[HSE06 + SOC] AgSb(SO₄)₂ (space group R3̄, rhombohedral), valence-band holes: S (600 K, doping 1e+18 cm⁻³) = 823 μV K⁻¹, S (600 K, doping 1e+19 cm⁻³) = 625 μV K⁻¹, S (600 K, doping 1e+20 cm⁻³) = 426 μV K⁻¹, S (600 K, doping 1e+21 cm⁻³) = 223 μV K⁻¹
[HSE06 + SOC] Li₃VO₄·6H₂O (space group R3, rhombohedral), n-type conduction (remark: The electrons are so heavy that they may hop rather than move in bands, which the calculation assumes): S (600 K, doping 1e+18 cm⁻³) = -822 μV K⁻¹, S (600 K, doping 1e+19 cm⁻³) = -624 μV K⁻¹, S (600 K, doping 1e+20 cm⁻³) = -425 μV K⁻¹, S (600 K, doping 1e+21 cm⁻³) = -223 μV K⁻¹